| crystal | space group | case | functional | bulk modulus [GPa] | experimental value |
|---|---|---|---|---|---|
| CdZn3Se2Te2 | Cm | - | PET-MAD-S 1.6+D3(BJ) (machine-learned potential) | 52 | - |
| InGaAs2O8 | Immm | - | PBEsol | 188 | - |
| AgCuScAlS4 | I-4 | - | PBEsol | 78 | - |
| NbB4 | Immm | - | PBEsol | 255 | - |
| SrGaInS4 | P4/nbm | - | PBEsol | 36 | - |
| Ga3AlP2Bi2 | Amm2 | - | PBEsol | 57 | - |
| ordered Hf0.5Ti0.5Nb4 | Cmmm | - | PET-MAD-S 1.6 (machine-learned potential) | 112 | - |
| ordered In0.75Ga0.25Sb | I-42m | - | MACE-MPA-0 (machine-learned potential) | 43 | - |
| Na2LiTaS4 | P-42m | - | PET-OMat-S+D3(BJ) (machine-learned potential) | 11 | - |
| BaPbW2O8 | I-4m2 | - | PBEsol | 62 | - |
| Cr4AlInB4 | C2/m | - | SevenNet-l3i5 (machine-learned potential) | 190 | - |
| Cd3Ag3Al2 | P-62m | - | PET-OMAD-S (machine-learned potential) | 74 | - |
| MgScPtZn | F-43m | - | PBEsol | 106 | - |
| PbAl2HfSe6 | R-3 | - | PBEsol | 42 | - |
| GaTaO4 | F-43m | - | PBEsol | 94 | - |
| zinc-blende Si0.5Ge0.5 | F-43m | at 3 gigapascals | r2SCAN | 97 | - |
| InScO2 | R-3m | - | LDA | 131 | - |
| AlAsO4 | I-4 | on the lattice of AlPO4 | PBEsol | 25 | unstrained AlAsO4 (trigonal, P3121): bulk modulus 36 GPa |
| YAuO2 | R-3m | - | MACE-MPA-0 (machine-learned potential) | 118 | - |
| YZrNi4Ga2 | P-6m2 | - | PBEsol | 133 | - |
| Zr2TiNi | P4/mmm | - | r2SCAN | 120 | - |
| In6AlN7 | I-4m2 | - | PBEsol | 143 | - |
| NbNiCu2 | P4mm | - | HSE06 | 158 | - |
| MoRuHg | I4mm | - | PBEsol | 174 | - |
| ordered Si0.1Ge0.9 | I-4m2 | - | PBEsol | 70 | - |
| NaNbS2 | P63/mmc | - | PET-OMAD-S (machine-learned potential) | 77 | - |
| SrSi2 | P63/mmc | - | PBEsol | 59 | SrSi2 (SrSi2 type, P4332): bulk modulus 50.3 GPa |
| Ta2TiW3 | Cmmm | - | PBEsol | 242 | - |
| Ru3Si2 | P-3m1 | - | PET-OMAD-S (machine-learned potential) | 218 | - |
| Pb3Zn2S5 | C2/m | - | PBEsol | 34 | - |
| CrW2 | C2/m | - | PBEsol | 303 | - |
| Mo2Mn3Si | R-3m | - | PBEsol | 263 | - |